{"compound": "ZrV(BO₃)₂", "space_group": "R3̄, no. 148", "method": "HSE06", "mean linear thermal expansion at 300 K in the full quasi-harmonic approximation by HSE06 [10⁻⁶/K]": 5.1, "share of the positive part of the expansion at 300 K that modes with a negative Grüneisen parameter cancel, by HSE06 [%]": 5}
{"compound": "Be₂SiSe₄", "space_group": "I4̄2m, no. 121", "method": "r²SCAN", "net magnetic moment [μB per atom]": 0.00}
{"compound": "Cu₂ZnGaSi₂P₃S₃", "space_group": "P3₁, no. 144", "method": "r²SCAN", "formation energy [eV per atom]": -0.52}
{"compound": "Hf3ZrO8", "space_group": "P-42m", "method": "r²SCAN", "remark": "without LO-TO splitting", "highest zone-center phonon frequency [cm⁻¹]": 729}
{"compound": "ZrSn₂O₆", "space_group": "Pbcn, no. 60", "method": "HSE06", "theoretical band gap [eV]": 4.33}
{"compound": "(0001)-oriented Os₃H surface", "space_group": "R3̄c, no. 167", "method": "r²SCAN", "surface energy [J/m²]": 1.47}
{"compound": "As₂Te₂Se", "space_group": "P2₁, no. 4", "method": "HSE06", "theoretical band gap [eV]": 0.99, "expt.": "As2Te2Se (amorphous): optical gap 0.89 eV (optical absorption edge)"}
{"compound": "(211)-oriented Bi₂Nb₃Te₅ surface", "space_group": "I4̄3m, no. 217", "method": "r²SCAN+rVV10", "remark": "may be polar", "surface energy [J/m²]": 1.05}